Computed values

| Compound | Symmetry | Method | Lattice thermal conductivity along the most conductive direction at 300 K (BTE, r2SCAN) [W m⁻¹ K⁻¹] |
|---|---|---|---|
| BiCsSn | No. 20 | r2SCAN | 0.27 |